First-principles data

(210)-oriented CoGePa surface [F-43m, No. 216], no spin; r²SCAN (remark: may be polar); surface energy: 1.63 J/m2
gallium oxychloride (GaOCl) [Pca2₁, No. 29]; HSE06+D3; calculated band gap: 4.37 eV